r2SCAN+rVV10 gives AgCuAl2Te4 [I-4] a modulus of elasticity in shear of 21 GPa and an elastic modulus of 57 GPa.
r²SCAN gives LaAs2 [P21/c] a modulus of elasticity in shear of 40 GPa and an elastic modulus of 100 GPa.